Simulation summary

Si(100)-(2×1), with one Cl on each dimer atom, etch step (*Ge)SiCl3 + Cl(g) → *Ge• + SiCl4(g) (Cl• breaking the last Si-Ge back bond, from the Si side; once the site has reacted with 2 Cl2; Ge in place of three of the site's Si neighbours), 1.18 nm² cell; transition-state theory on HSE06-D3(BJ)//r2SCAN+rVV10 (remark: this method missed its lab check on barriers; a lower path may exist; includes the strain of a crowded layer; semilocal DFT tends to lower or remove radicals' barriers); log10 of the rate constant of crossing the barrier in s⁻¹ (from the adsorbed state, 25 °C) 1.7; log10 of the rate constant of crossing the barrier in s⁻¹ (from the adsorbed state, 250 °C) 6.5; log10 of the rate constant of crossing the barrier in s⁻¹ (from the adsorbed state, 600 °C) 9.0
otherwise clean Si(001)-(2×1) with one subsurface Ge atom directly below the reaction site, reaction SiH3* → SiH2* + H* (decomposition of an adsorbed fragment; the group's H moves to a surface Si atom that is three or more bonds from its site, and its Si atom bonds to a surface Si atom that is bonded to its site) at the two atoms of one dimer (Si-SiH3 and Si-H), 2.36 nm² cell; transition-state theory on RPBE//r2SCAN+rVV10 (remark: r2SCAN+rVV10 missed its lab check on barriers; a bare dimer is flat rather than buckled in some state; a spin crossing wasn't calculated; a structure isn't fully relaxed); log10 of the rate constant of crossing the barrier in s⁻¹ (400 °C) 4.2; log10 of the rate constant of crossing the barrier in s⁻¹ (600 °C) 6.1; log10 of the rate constant of crossing the barrier in s⁻¹ (800 °C) 7.3; log10 of the rate constant of crossing the barrier in s⁻¹ (1000 °C) 8.1
non-crystalline SiO2 with 4.1 surface OH per nm², reaction O-H* + SiMe3(OMe) → O-SiMe2(OMe)* + CH4 (first ligand exchange), 1.45 nm² cell; transition-state theory on rev-vdW-DF2//r2SCAN+rVV10 (remark: r2SCAN+rVV10 missed its lab check on barriers; a higher saddle may lie on the way; one patch of a glass that a learned potential made; the reference surface relaxed to a lower form); log10 of the rate constant of crossing the barrier in s⁻¹ (from the adsorbed state, 100 °C) -9.8; log10 of the rate constant of crossing the barrier in s⁻¹ (from the adsorbed state, 200 °C) -5.2; log10 of the rate constant of crossing the barrier in s⁻¹ (from the adsorbed state, 300 °C) -2.2; log10 of the rate constant of crossing the barrier in s⁻¹ (from the adsorbed state, 400 °C) -0.1